First-principles data

hybrid DFT (HSE06) run on 4H-SiC (P6_3mc), phosphorus–oxygen defect pair (P_Si–O_i), 4H polytype, charge 0, spin 1/2, on the hexagonal site of Si, about Cs symmetry, nucleus: C with 4 Si at 1.88 to 1.90 Å, 3.52 Å from the atom with the most spin, mean of 2 alike (remark: this charge is never the stable one) finished: smallest-magnitude principal value of the ¹³C hyperfine tensor = 19.2 MHz, middle principal component of the carbon-13 HFC tensor (ordered by magnitude) = 19.4 MHz, A(¹³C) principal value (largest in magnitude) = 20.1 MHz, core-polarization contribution to the ¹³C isotropic hyperfine coupling constant = 0.46 MHz
hybrid DFT (HSE06) run on C (Fd-3m), F on C's site, charge -2, spin 1/2, about Cs symmetry, nucleus: C with 4 C at 1.53 to 1.55 Å, 2.33 Å from the atom with the most spin, mean of 2 alike finished: smallest-magnitude principal value of the ¹³C hyperfine tensor = 29.0 MHz, middle principal component of the carbon-13 HFC tensor (ordered by magnitude) = 29.4 MHz, A(¹³C) principal value (largest in magnitude) = 38.8 MHz, core-polarization contribution to the ¹³C isotropic hyperfine coupling constant = -2.43 MHz
hybrid DFT (HSE06) run on alpha-Al2O3 (R-3c), carbon–vacancy defect pair (C_Al–V_O), charge 0, spin 1/2, about C1 symmetry, nucleus: C with 2 O at 1.47 Å and 1 Al at 2.23 Å, part of the defect and with the most spin (remark: this charge is never the stable one) finished: smallest-magnitude principal value of the ¹³C hyperfine tensor = 158 MHz, middle principal component of the carbon-13 HFC tensor (ordered by magnitude) = 160 MHz, A(¹³C) principal value (largest in magnitude) = 410 MHz, core-polarization contribution to the ¹³C isotropic hyperfine coupling constant = -93.4 MHz
hybrid DFT (HSE06) run on low quartz (SiO2), carbon–hydrogen defect pair (C_Si–H_i), charge 0, spin 1/2, about C1 symmetry, nucleus: C with 3 O at 1.33 to 1.38 Å, part of the defect and with the most spin (remark: this charge is never the stable one) finished: smallest-magnitude principal value of the ¹³C hyperfine tensor = 407 MHz, middle principal component of the carbon-13 HFC tensor (ordered by magnitude) = 407 MHz, A(¹³C) principal value (largest in magnitude) = 620 MHz, core-polarization contribution to the ¹³C isotropic hyperfine coupling constant = -72.0 MHz